First-principles data

We ran r²SCAN molecular dynamics on the recoil ejection of TiO from the surface of TiN(100), initially bare, with N swapped for 2 O at 8.4 nm⁻² (whole TiO group kicked away from the surface along its normal, ligands shared with neighbours included, 3 Ti-O and 1 O-Ti surface bonds, Ti 0.61 Å below the topmost atom, 0.71 nm² slab cell at 0 K, single trajectory, 13.89 eV recoil) and found that its kinetic energy of the TiO along the normal (at 93.9 fs) is 0.96 eV, its kinetic energy of the TiO along the normal (at 127.59 fs) is 0.54 eV and its kinetic energy of the TiO along the normal (at 172.5 fs) is 0.34 eV.